1. La3SbSe2 [P63/mmc, #194], element: F: r²SCAN+rVV10 magnitude of ΔV per incorporated F atom 5.8 Å3